Simulation summary

| Crystal | Symmetry | Method | Interband ε2 (0.5 eV) | Interband ε2 (0.75 eV) | Interband ε2 (1 eV) | Interband ε2 (1.25 eV) | Interband ε2 (1.5 eV) | Interband ε2 (2 eV) |
|---|---|---|---|---|---|---|---|---|
| Ta2PdTe5 | Cmcm | r²SCAN+rVV10 | 18 | 17 | 11 | 12 | 12 | 11 |